compound; space group; theory; remark; highest optical phonon frequency at Γ [1/cm]
TiMo2; P-3m1; DFT (LDA); without LO-TO splitting; 259